DFT results

RuAl2 (Fddd); r2SCANh; calculated lowest direct bandgap 1.794 eV
NbHfB2 (Amm2), same cell size and shape as NbWB2; DFT (PBEsol); electronic density of states near the Fermi level (within about 0.2 eV) 0.363 states/eV per atom; average vF 4.974 10⁵ m/s; Drude ħω_p (rms average over x, y and z) 5.106 eV; direction-averaged ρλ 11.25 10⁻¹⁶ Ω m²
1T-SnSe2, +4.5% uniaxial deformation along [11-20]; r2SCAN+D3(BJ) (remark: without LO-TO splitting); maximum zone-center phonon frequency (no LO-TO splitting) 244 cm-1
B4N2AsP (Pm); HSE06 hybrid DFT; aggregate shear-wave velocity VS 6.881 km/s; Debye temperature from elastic constants 1085 K
WGe5C6 (C222), pressurized to 6 GPa; HSE06 hybrid DFT; calculated electronic band gap 0.00 eV
AgSnGaF6 (P3); DFT (PBEsol) (remark: without LO-TO splitting); maximum zone-center phonon frequency (no LO-TO splitting) 500 cm-1
Ba2AuCu (Fm-3m); vdW-DF2 (remark: doubtful); average vF 4.458 10⁵ m/s
Ba2CoZnO2Se2 (P3m1); r2SCAN meta-GGA (remark: not the ground state); harmonic mean of the directional hole effective masses 0.553 m_e; largest atomic spin magnetic moment 2.350 μ_B